Calculated properties

At the r2SCAN+rVV10 level, the reaction Si-CH3 + NH3 → Si-NH2 + CH4 of one molecule with one Si-CH3 bond in organosilicate glass (SiCOH) with two methyl groups to three Si (modelled as Si27C18O45H54) (at one 1.83 Å bond picked for a low transition state, with the attacked Si bonded to 3 O and 1 C, and the leaving C to 3 H and 1 Si at angles of 110°, 110° and 112° to the bond, at the transition state) (remark: the glass is a bond-switching model) shows an imaginary frequency ωi of the unstable mode in an otherwise rigid glass of 1295 cm⁻¹, an internuclear distance r between the attacked silicon and the leaving carbon of 2.29 Å, a Si–N_mol distance at the attacked Si of 1.83 Å, an internuclear distance r from the transferred H to the N of the attacking molecule of 1.22 Å and a C···H distance (leaving atom to transferred atom) of 1.49 Å.

According to r2SCAN+rVV10, the reaction Si-C + H2O → Si-OH + H-C of one molecule with one Si-C bond in amorphous SiOCN with 11% H (modelled as Si40O40N18C10H14) (at one 1.98 Å bond picked for a low transition state, with the attacked Si bonded to 3 O and 1 C, and the leaving C to 2 H and 2 Si at angles of 101°, 102° and 140° to the bond, at the transition state) (remark: the glass is a bond-switching model) has an imaginary frequency ωi of the unstable mode in an otherwise rigid glass of 364 cm⁻¹, an internuclear distance r between the attacked silicon and the leaving carbon of 2.55 Å, a Si–O_mol distance at the attacked Si of 1.79 Å, an internuclear distance r from the transferred H to the O of the attacking molecule of 1.03 Å and a C···H distance (leaving atom to transferred atom) of 1.69 Å.

At the r2SCAN+rVV10 level, the reaction Si-O + H2 → Si-H + H-O of one molecule with one Si-O bond in organosilicate glass (SiCOH) with one methyl group to three Si (modelled as Si30C10O55H30) (at one 1.61 Å bond picked as typical, with the attacked Si bonded to 4 O, and the leaving O to 2 Si at an angle of 142° to the bond, at the transition state) (remark: the glass is a bond-switching model) shows an imaginary frequency ωi of the unstable mode in an otherwise rigid glass of 896 cm⁻¹, an internuclear distance r between the attacked silicon and the leaving oxygen of 1.81 Å, an interatomic distance from the attacked Si center to the attacking H of the reacting molecule of 1.67 Å, an internuclear distance r between the attacking and transferred H atoms of the molecule of 1.19 Å and an O···H distance (leaving atom to transferred atom) of 1.09 Å.

According to r2SCAN+rVV10, the reaction Si-C + HF → Si-F + H-C of one molecule with one Si-C bond in amorphous organosilicate dielectric (SiCOH) with a CH₂ bridge fraction of 0.25 (model composition Si₃₂C₁₆O₄₈H₃₂) (at one 1.87 Å bond picked for a low product, with the attacked Si bonded to 2 O and 2 C, and the leaving C to 2 H and 2 Si at angles of 107°, 111° and 116° to the bond, at the transition state) (remark: the glass is a bond-switching model) has an imaginary frequency ωi of the unstable mode in an otherwise rigid glass of 561 cm⁻¹, an internuclear distance r between the attacked silicon and the leaving carbon of 2.17 Å, a Si–F_mol distance at the attacked Si of 2.01 Å, an internuclear distance r from the transferred H to the F of the attacking molecule of 1.28 Å and a C···H distance (leaving atom to transferred atom) of 1.27 Å.